Simulation summary

Compound; Symmetry; Case; Theory; Result; observed
tetragonal NaSc5Ir4Au2; #123; -; GGA-PBEsol; E_form -0.85 eV atom⁻¹; -
triclinic PbHf24Si7O64; #1; -; r²SCAN; net magnetic moment μ 0.00 μB/atom; -
monoclinic LiTi3O4; #12; -; r²SCAN; "energy of cohesion 6.13 eV atom⁻¹; total density of states (TDOS) at E_F 0.37 per eV per atom"; -
monoclinic Ag2HgSiS4; #7; -; QSGW with the vertex; "fundamental gap from vertex-corrected quasiparticle self-consistent GW 2.36 eV; E_g^dir (QSGW + vertex) 2.39 eV"; -
Cd4Al6Te13; I-43m; -; HSE06+D3; E_form -0.29 eV atom⁻¹; -
orthorhombic HoSc7Se2; #28; -; r²SCAN; "density ρ 4.39 g/cm^3; energy above the convex hull of competing phases 40 meV per atom; total density of states (TDOS) at E_F 0.66 per eV per atom"; -
Zr2MnIr5B2; P4/mbm; (310) surface; r²SCAN; E_surf 2.64 J/m2; -
CdBeSe2; I-42d; -; r2SCAN+rVV10; "rigidity modulus 29 GPa; modulus of elasticity 77 GPa"; -
cubic Ni6GeO8; #225; -; r2SCAN+U; density ρ 6.31 g/cm^3; -
monoclinic SrMgCdP2; #11; -; GGA-PBEsol; bulk modulus K 59 GPa; -
B20 CoGe; #198; -; r²SCAN; "density ρ 9.05 g/cm^3; energy of cohesion 4.32 eV atom⁻¹; total density of states (TDOS) at E_F 0.251 per eV per atom"; CoGe (Ni3Sn4 type, C2/m): density = 8.24 g/cm³ (pycnometric)
Hf3SnN2; P63/mmc; (20-21) surface; r²SCAN; E_surf 1.63 J/m2; -